DFT results

When a C atom (bonded to 2 H, and to O and 2 Hf of the surface) of intact adsorbed CH2 on amorphous HfO2 with 6.7 OH per nm² (coverage 0.84 per nm²) is calculated with PBEsol ΔSCF on r²SCAN+rVV10 geometries (remark: not checked against measurements; one small patch, and a learned potential made the glass; at best metastable, as a reacted form is lower; a bond of the surface opens), the core-level C 1s binding-energy shift (relative to C bonded to 4 H in gaseous CH4) is -1.83 eV.
When the band of the Hf-O stretch of O bonded to Hf and three La (mixed with the La-O stretch of O bonded to Hf and three La; one mode per cell) at the reacting site after the step O-H* + HfCl4 → O-HfCl3* + HCl on hydroxylated hexagonal La2O3(0001) surface with 10.0 OH/nm² (slab model with a cell area of 1.2 nm²) is calculated with rev-vdW-DF2 (remark: one of several forms of this termination; the product may have lower forms), the mean length of the stretching bonds is 1.964 Å.
We ran rev-vdW-DF2 on the band of the bend of GeH bonded to three Ge (2 modes per cell) at the reacting site after the step PH3(g) → PH2* + H* (at the two atoms of one dimer (bare Ge and bare Ge)) on clean Ge(001)-2×1 (2.6 nm² cell) (remark: not checked against measurements; the product may have lower forms) and found that its infrared intensity (per cell, field normal to the surface) is 0.6 km/mol.
We ran HSE06 on a tantalum substitutional on carbon (Ta_C) in Si2CN4 (Aea2, no. 41) (using elemental reference phases for the atomic chemical potentials) (remark: a hybrid suits this metal reservoir poorly; not checked against measurements) and found that its formation energy with Fermi level in mid gap is 1.42 eV, its most stable charge with Fermi level in mid gap is 1 e, its formation energy with Fermi level at valence band top (charge +2) is -2.06 eV, its formation energy with Fermi level at valence band top (charge +1) is -1.48 eV, its formation energy with Fermi level at valence band top (charge -1) is 4.97 eV and its formation energy with Fermi level at valence band top (charge -3) is 13.75 eV.
When a silicon dangling bond back-bonded to three N atoms with an F atom added, near the interface of Si3N4 on the polar faces of Al0.25Ga0.75N (1.0 Å into amorphous Si3N4 from interface 2 (N face, (000-1), of Al0.25Ga0.75N)) is calculated with r2SCAN (remark: one site in one model; one charge is only metastable; the glass itself may hold the carrier; a lower structure may be missing; the carrier is trapped on other atoms nearby; the same calculation in HSE06 missed its lab check), the transition level above valence band of Al0.25Ga0.75N (+1/0) is 0.42 eV.
When the reaction AlH2* + CuCl* → AlH2Cl* + Cu* on Al/Cu-terminated η2-CuAl(001) (axes b < c < a) is calculated with rev-vdW-DF2 (remark: the saddle is only one stage's, and another may be higher; DFT didn't follow the whole path), the Cu-Cl distance in the transition state (breaking bond) is 2.29 Å, the Al-Cl distance in the transition state (forming bond) is 2.48 Å, the magnitude of the transition state's imaginary frequency (rigid slab) is 51 cm-1, the net Bader charge on the adsorbate in the transition state is -1.04 e and the zero-point correction to the forward barrier is 0.00 eV.
When cyclo[C(CHCH2)CHCHCHCH]* → cyclo[C(CHCH)CHCHCHCH]* + H* on Rh(100) is calculated with optB88-vdW//rev-vdW-DF2 (remark: the same calculation in rev-vdW-DF2 missed its lab check), the activation barrier from the adsorbed reactant is 0.60 eV.
When Ti on Al's site in wurtzite AlN (P63mc) (charge 0, spin 1/2, about Cs symmetry, nucleus: Al with 4 N at 1.87 to 1.90 Å, 3.13 Å from the atom with the most spin, mean of 2 alike) is calculated with r²SCAN on HSE06 geometries, the net spin on the atom (in its Voronoi cell) is 0.003 electrons.